First-principles data

| formula | symmetry | method | result |
|---|---|---|---|
| Sr₂CuO₂Br₂ | I4/mmm | r2SCAN+rVV10 | conduction-band effective mass parallel to the ab plane 0.75 m_0 |
| YTaRh₂Sb₂ | Pmn2₁ | r²SCAN | c-axis electron effective mass 0.66 m_0; electron effective mass along [100] 1.2 m_0; electron effective mass m_e* along the b direction 1.5 m_0 |
| Tl2CdNpCl8 | P2/m | r2SCAN+rVV10 | effective electron mass m*_e (∥ [101]) 8.8 m_0; electron effective mass m_e* along the b direction 9.6 m_0 |
| SrHgBe₂F₈ | C2/m | r²SCAN | effective electron mass along a* 0.96 m_0; electron effective mass m_e* along the b direction 1.0 m_0; c-axis electron effective mass 1.7 m_0 |
| C18H54B2P2Si4 | P-1 | r2SCAN+rVV10 | electron effective mass at 21° from [1−1−1] 0.67 m_0; effective electron mass at 17° to the a direction 0.77 m_0; electron effective mass at 7° from [01−1] 0.89 m_0 |
| CaNi(SeO₄)₂ | R-3 | r2SCAN+U | conduction-band effective mass parallel to the ab plane 0.47 m_0; c-axis electron effective mass 0.59 m_0 |
| LiI2Br | P1 | r2SCAN+rVV10 | m_e* at 10° from the ab-plane normal 1.3 m_0; electron effective mass at 10° from [1−10] 2.8 m_0; electron effective mass at 3° from [110] 21 m_0 |
| LiAlSi2O6 | P21/c | r²SCAN | electron effective mass m_e* along the b direction 0.46 m_0; m_e* at 23° from the ab-plane normal 0.47 m_0; electron effective mass at 3° from [10−1] 0.49 m_0 |
| Co₄InO₈ | C2/m | r2SCAN+U | electron effective mass along [100] 4.6 m_0; electron effective mass m_e* along the b direction 7.0 m_0 |
| CuAlBr₃Cl | P1 | r2SCAN+rVV10 | electron effective mass at 21° from [1−1−1] 0.36 m_0; electron effective mass at 19° from [111] 0.37 m_0; electron effective mass at 12° from [01−1] 0.38 m_0 |
| C₁₂H₁₅FN₂O₄ | C2 | r2SCAN+rVV10 | c-axis electron effective mass 4.4 m_0; electron effective mass m_e* along the b direction 43 m_0 |
| Rb₂BeMnS₄ | Fddd | r2SCAN+rVV10 | electron effective mass m_e* along the b direction 2.6 m_0; electron effective mass along [100] 4.3 m_0; c-axis electron effective mass 9.9 m_0 |